compound  case  method  bond angle ∠(I–C–I) [deg]
gaseous CHClI2  name: chlorodiiodomethane  ωB97X-D3(BJ)  111